- potassium metathioborate (KBS2) (R-3c, No. 167): r²SCAN rms displacement at 298 K (K, c) 0.186 Å, rms displacement at 298 K (K, perpendicular to c) 0.181 Å, rms displacement at 298 K (B, c) 0.182 Å, rms displacement at 298 K (B, perpendicular to c) 0.137 Å, rms displacement at 298 K (S, c) 0.244 Å, rms displacement at 298 K (S, perpendicular to c) 0.140 Å